Computed values

| Compound | Symmetry | Theory | Result |
|---|---|---|---|
| YCoRuGe2 | I-4m2 | DFT-r2SCAN | length of lattice vector a 4.075 Å; c 10.02 Å; ρ 7.865 g/cm3; mean nearest-neighbour distance 2.531 Å |
| ScRu2 | Fd-3m, No. 227 | DFT-HSE06 | ν_H 0.401; polycrystalline longitudinal sound velocity 5.616 km/s; transverse acoustic velocity v_T in polycrystalline form 2.283 km/s; Θ_D (elastic) 305.7 K |